Computed values

According to r²SCAN, a B–F defect pair (B_{Si}–Fᵢ) in 4H-SiC [#186] (4H polytype, charge 0, Cs symmetry, local vibrational mode: the 4th highest of 4, in a phonon gap) (remark: its lab check passed, but had no case like this; the structure may be metastable in r2SCAN) has a mode frequency (harmonic) of 702 1/cm and a harmonic vibrational frequency with the defect's ¹¹B replaced by ¹⁰B of 710 1/cm.
At the HSE06 at r²SCAN's lattice level, a Na–H defect pair (Na_{Cu}–Hᵢ) in cuprite (Cu₂O) (charge 0, C1 but nearly Cs symmetry, local vibrational mode: the highest of 3) shows a mode frequency (harmonic) of 1098 1/cm.
At the GGA-PBEsol level, the band of the rock of SiH3 bonded to Si (2 modes per cell) at the reacting site after the step Si2H6(g) → SiH3* + SiH3* (at neighbouring atoms of two dimers in one row (bare Si and bare Ge)) on otherwise H-covered Si(001)-2×1 (2.4 nm² cell) (remark: the product may have lower forms) shows an intensity-weighted centroid of the harmonic frequencies of 488 1/cm.
At the GGA-PBEsol level, the band of the O-H stretch of hydrogen-bonded OH bonded to two Al (one mode per cell) at the reacting site after the step O-H* + SiCl4 → O-SiCl3* + HCl on hydroxylated α-Al₂O₃(0001) (15.3 bridging OH/nm²) (A_cell = 1.4 nm²) (remark: such values missed their lab check in r2SCAN+rVV10; the product may have lower forms) shows a harmonic normal-mode frequency of 3603 1/cm.
At the rev-vdW-DF2 level, the band of the antisymmetric C-H stretch of CH3 bonded to Si (4 modes per cell) at the reacting site before the step O-H* + O-SiMe2(NMe2)* → (O)2SiMe2* + HNMe2 (earlier: SiMe2(NMe2)2 binds at O-H and loses NMe2 as HNMe2) on amorphous SiO₂ with 4.1 OH/nm² (A_cell = 1.5 nm²) (remark: such values missed their lab check in r2SCAN+rVV10; one small patch, and a learned potential made the glass) shows an intensity-weighted centroid of the harmonic frequencies of 3018 1/cm.
At the GGA-PBEsol level, the band of the Hf-O stretch of OH bonded to Hf (mixed with the torsion of OH bonded to Hf; one mode per cell) at the reacting site before the step O-H* + SiMe2(NMe2)2 → O-SiMe2(NMe2)* + HNMe2 on hydroxylated (1̄11) surface of monoclinic HfO₂ with 2.3 terminal OH/nm² and 2.3 bridging OH/nm² (A_cell = 1.3 nm²) (remark: such values missed their lab check in r2SCAN+rVV10) shows a harmonic normal-mode frequency of 508 1/cm.
According to ωB97X-D3(BJ), gaseous HfF3⁻ (singlet, anion of: hafnium trifluoride) has a harmonic frequency 1 of 6 (lowest to highest) of 85 1/cm, a harmonic frequency 2 of 6 (lowest to highest) of 100 1/cm, a harmonic frequency 3 of 6 (lowest to highest) of 101 1/cm, a harmonic frequency 4 of 6 (lowest to highest) of 566 1/cm, a harmonic frequency 5 of 6 (lowest to highest) of 567 1/cm and a harmonic frequency 6 of 6 (lowest to highest) of 578 1/cm.
At the r²SCAN+rVV10 level, a gain peak (mostly the rock of CH3 bonded to N) in the infrared difference spectrum (after less before, reacting groups only, field normal to the surface, 20 cm-1 line width) of the step N-H* + Hf(NMe2)4 → N-Hf(NMe2)3* + HNMe2 on (0001) surface of β-Si₃N₄ bearing 6.0 NH₂ and 6.0 NH per square nanometer (A_cell = 1.5 nm²) (remark: such values missed their lab check in r2SCAN+rVV10; the product may have lower forms) shows a harmonic normal-mode frequency of 1267 1/cm.
At the RPBE at r²SCAN's lattice level, an Al substitutional on La in hexagonal La₂O₃ [#164] (charge 0, C3 but nearly C3v symmetry, local vibrational mode: the 3rd highest of 3, mainly a stretch of O-Al) (remark: its lab check passed, but had no case like this) shows a mode frequency (harmonic) of 587 1/cm.
According to HSE06 at r²SCAN's lattice, Si on Ga's site next to Si on Ga's site in InGaZnO4 [P2/m] (Ga and Zn ordered in rows, charge +2, Ci but nearly C2h symmetry, local vibrational mode: the highest of 8) (remark: its lab check passed, but had no case like this) has a mode frequency (harmonic) of 949 1/cm.
According to r²SCAN, an O–O defect pair (Oᵢ–Oᵢ) in monoclinic ZrO₂ [#14] (charge +2, C1 symmetry, local vibrational mode: the 2nd highest of 2) (remark: its lab check passed, but had no case like this; may lie within the host's longitudinal optical band) has a mode frequency (harmonic) of 842 1/cm, a harmonic mode frequency ω (¹⁸O/¹⁸O defect instead of ¹⁶O/¹⁶O) of 819 1/cm and a harmonic wavenumber after ¹⁶O → ¹⁸O isotope substitution at an O site 1.45 Å from the defect O atom of 826 1/cm.
According to GGA-PBEsol, the band of the Ti-F stretch of F bonded to Ti (6 modes per cell) on fluorinated anatase TiO2(001), with 4.7 terminal F per nm² (1.3 nm² cell) (remark: such values missed their lab check in r2SCAN+rVV10; the real surface's full reconstruction is left out) has an intensity-weighted centroid of the harmonic frequencies of 797 1/cm.
According to RPBE, H at an interstitial site in 2H-MoS₂ [#194] (2H polytype, at the measured lattice, charge -1, Cs symmetry, local vibrational mode: the 3rd highest of 3, a bend or wag of H across its bond to S) has a mode frequency (harmonic) of 622 1/cm.
According to r²SCAN+rVV10, the band of the antisymmetric deformation of SiH3 bonded to Si (2 modes per cell) at the reacting site after the step Si2H6(g) → Si2H5* + H* (at neighbouring atoms of two dimers in one row (bare Ge and bare Ge)) on clean Ge(001)-(2×1) surface (A_cell = 2.6 nm²) (remark: the product may have lower forms) has an intensity-weighted centroid of the harmonic frequencies of 929 1/cm and a harmonic frequency ω of the deuterated analog (D for H) of 668 1/cm.
According to ωB97X-D3(BJ), gaseous TaClBr⁻ (triplet, anion of: bromochlorotantalum) (remark: a ground state's spin is unsure) has a harmonic frequency 1 of 4 (lowest to highest) of 52 1/cm, a harmonic frequency 2 of 4 (lowest to highest) of 52 1/cm, a harmonic frequency 3 of 4 (lowest to highest) of 221 1/cm and a harmonic frequency 4 of 4 (lowest to highest) of 334 1/cm.
At the ωB97X-D3(BJ) level, gaseous SF2 (name: sulfur difluoride) shows a harmonic frequency 1 of 3 (lowest to highest) of 358 1/cm, a harmonic frequency 2 of 3 (lowest to highest) of 837 1/cm and a harmonic frequency 3 of 3 (lowest to highest) of 868 1/cm.
According to rev-vdW-DF2, the band of the antisymmetric Ru-O stretch of O bonded to three Ru (2 modes per cell) at the reacting site after the step MoO2Cl2 → MoOCl2* + O* on clean (0001) surface of ruthenium (A_cell = 1.0 nm²) (remark: such values missed their lab check in r2SCAN+rVV10; the product may have lower forms) has an intensity-weighted centroid of the harmonic frequencies of 418 1/cm.
According to RPBE at r²SCAN's lattice, N on O's site next to O on N's site in Si2N2O [Cmc21] (charge 0, C1 symmetry, local vibrational mode: the 2nd highest of 2, in a phonon gap) (remark: its lab check passed, but had no case like this; may lie within the host's longitudinal optical band) has a mode frequency (harmonic) of 792 1/cm.
At the ωB97X-D3(BJ) level, gaseous BeH2 (name: beryllium dihydride) shows a harmonic frequency 1 of 4 (lowest to highest) of 717 1/cm, a harmonic frequency 2 of 4 (lowest to highest) of 717 1/cm, a harmonic frequency 3 of 4 (lowest to highest) of 2022 1/cm and a harmonic frequency 4 of 4 (lowest to highest) of 2235 1/cm.
According to ωB97X-D3(BJ), gaseous TeO3⁻ (doublet, anion of: tellurium trioxide) has a harmonic frequency 1 of 6 (lowest to highest) of 266 1/cm, a harmonic frequency 2 of 6 (lowest to highest) of 268 1/cm, a harmonic frequency 3 of 6 (lowest to highest) of 273 1/cm, a harmonic frequency 4 of 6 (lowest to highest) of 787 1/cm, a harmonic frequency 5 of 6 (lowest to highest) of 787 1/cm and a harmonic frequency 6 of 6 (lowest to highest) of 804 1/cm.